DFT results

- initially bare Si(100), with buckled dimers (p(2×2)), after adsorbing 6.8 N per nm², 1.18 nm² cell: r²SCAN+rVV10 (remark: a rebuilt layer, which a real surface needn't reach; from a provisional projection) ICOHP(N-Si), mean for added N bonded to 3 Si -7.43 eV, avg. N-Si bond order from ICOBI, added N on 3 Si 0.80